Calculated properties

Formula	Symmetry	Theory	Remark	Result
Na2HgSiSe4	I-4	r2SCANh	-	volume per atom 28.0 Å³/atom
Au11V6O26	P-1	r2SCAN+U	the magnetic order is undecided	magnetic moment per atom 0.02 Bohr magnetons per atom
Pt3Au2	R-3m	r2SCAN	-	rms electron velocity at the Fermi level 5.03 10⁵ m/s; plasma frequency for light polarized along a 6.59 eV; plasma energy along the b direction 6.59 eV; Drude plasma frequency for E ∥ c 5.29 eV
In5As3Se3	Pmm2	DD-r2SCANH with spin-orbit coupling	-	offset of the lowest direct gap above the band gap computed with DD-r²SCANH 0.00 eV
MgZr4O9	C2/m	Boltzmann equation in r2SCAN	-	fractional contribution of intermode tunnelling to κ_ph at room temperature from the phonon Boltzmann equation in r2SCAN 12.18 %; mean relative spectral width of the phonon modes at room temperature from Boltzmann transport theory at the r²SCAN level 2.52 %; directionally averaged lattice contribution to the thermal conductivity at room temperature (DFT, r2SCAN) 6.52 W/(m·K)
InSiS3	P-31m	r2SCAN, of the electrons alone, at long wavelengths	-	optical anisotropy Δn 0.485; refractive index n 2.500
Y2Rh3Sn5	Cmc2_1	r2SCAN	-	bulk modulus B_0 110 GPa
CuNiMnO4	Imma	r2SCAN+U with independent particles and r2SCAN+U's gap, at long wavelengths	-	static birefringence Δn (IPA) 0.554; static refractive index in the independent-particle approximation 2.80
rock salt ScSe	Fm-3m	r2SCAN, harmonic	-	lowest optical phonon frequency ω_opt(Γ) in r2SCAN (< 0 if imaginary) 237 cm⁻¹; r2SCAN wavenumber of the highest optical mode at Γ excluding the non-analytical term 237 cm⁻¹; DFT (r2SCAN) frequency of the lowest-lying period-doubling lattice mode (imaginary taken as negative) 38 cm⁻¹; softest unstable phonon frequency calculated with the r2SCAN functional (negative, or 0 if there is none) 0 cm⁻¹; highest phonon frequency calculated with r2SCAN 239 cm⁻¹; average phonon frequency (r2SCAN) 154 cm⁻¹
Pd5CdSb	P4/mmm	r2SCAN	-	density ρ 10.52 g/cm³; signed distance to the hull of all other phases (positive above) 1 meV per atom; cohesive energy of the solid 3.84 eV per atom; D(E_F) 0.28 per eV per atom
Ca3AlSbO7	I4mm	HSE06 with spin-orbit coupling	-	valley splitting at the valence band maximum (HSE06) 0.000 meV
Cr3AlC2	P63/mmc	r2SCAN	-	hyperbolic bandwidth 0.00 eV; chroma 3; CIELAB L* 73; a* 2; color coordinate b* 2; minimum ħω_p over polarizations 2.22 eV
Sc3GaO6	R-3	HSE06, with r2SCAN's spin-orbit correction	-	calculated absorber energy bandgap (E_g) in the photodiode 6.26 eV
GeAs4Te7	P-3m1	r2SCAN with spin-orbit coupling	-	signed inversion gap at the r2SCAN level (positive if normal, negative if inverted) 0.29 eV
Li3Tb5Te8	R-3m	r2SCAN+rVV10, harmonic	-	square root of the one-axis MSD of tellurium atoms at 298 K from vdW-corrected r²SCAN 0.1 angstrom
Cd8Te7S	F-43m	an independent-particle absorption spectrum (r2SCAN, shifted to HSE06's gap)	-	photon energy at which the absorption coefficient reaches 1 μm⁻¹ 1.33 eV; static birefringence Δn (IPA) 0.000; spread of the absorption onset energy E_onset between polarisations 0.00 eV; static refractive index in the independent-particle approximation 2.64; electronic contribution to the relative permittivity at the independent-particle level 6.98; theoretical maximum solar cell efficiency for a film 100 nm thick 16.4 %